Task: estimate the DFT (PBEsol) result for MnFe2Si (Fm-3m).
Answer: theoretical energy gap 0.00 eV

Q: What does PET-OMat-S (machine-learned potential) give for TaGe2 (I4/mmm)?
A: The formation energy from the elements is -0.17 eV/atom.

Q: What does r2SCAN meta-GGA give for AgCuMgSiS4 (I-4)?
A: The hole effective mass (harmonic mean over directions) is 0.737 m_0.

Q: What does HSE06 hybrid DFT give for Mn2C (P6_3/mmc) (constrained to the Mn2N lattice)?
A: The C33 is 895.5 GPa, the C44 is 253.1 GPa, the isotropic Poisson ratio (VRH) is 0.225, the longitudinal sound speed in the polycrystalline material is 9.280 km s⁻¹, the shear sound speed (polycrystalline) is 5.528 km s⁻¹ and the Debye temperature from elastic constants is 893.2 K.

Task: estimate the r2SCAN meta-GGA result for Cu6InO8 (Fm-3m).
Answer: average DOS within approximately ±0.4 eV of the Fermi level 0.438 states/eV per atom

Q: What does MACE-MPA-0 (machine-learned potential) give for PtNi3Ge2Si2 (Pm)?
A: The formation energy from the elements is -0.43 eV/atom.

Task: estimate the r2SCAN+rVV10 result for Hf3Ni4 (I4/mmm) (constrained to the Ti3Ni4 lattice).
Answer: average DOS within approximately ±0.2 eV of the Fermi level 0.648 states/eV per atom

Task: estimate the PET-OMat-S (machine-learned potential) result for FeAu2Ga (Fm-3m) (remark: not the ground state).
Answer: cell volume per atom 16.1 Å³/atom

Q: What does rev-vdW-DF2 give for TeSeO4 (P-1)?
A: The formation energy from the elements is -0.95 eV/atom.

Task: estimate the r2SCAN+D3(BJ) result for TiPt3Se6Te2 (P3m1).
Answer: magnetic moment per atom 0.01 μB/atom

Q: What does r2SCAN meta-GGA give for Ca2CoNi3 (C2/m)?
A: The cell volume per atom is 15.4 Å³/atom.

Q: What does HSE06 hybrid DFT give for Lu3Co2Zn (P4/mmm) (remark: doubtful)?
A: The cell volume per atom is 20.0 Å³/atom.

Task: estimate the PET-OMAD-S+D3(BJ) (machine-learned potential) result for C22F14 (C2/m) (at 4 GPa) (remark: without LO-TO splitting).
Answer: ω_max(Γ) 2271 cm^-1

Task: estimate the DFT (PBEsol) result for MnPtZn2 (I4/mmm) (external pressure of 3 GPa).
Answer: B0 176 GPa

Q: What does DFT (PBEsol) give for PbSi4O9 (P-6c2)?
A: The static relative permittivity is 20.9.

Q: What does optB88-vdW give for FeTi2S4 (Fd-3m) (at 4 GPa)?
A: The cell volume per atom is 17.5 Å³/atom.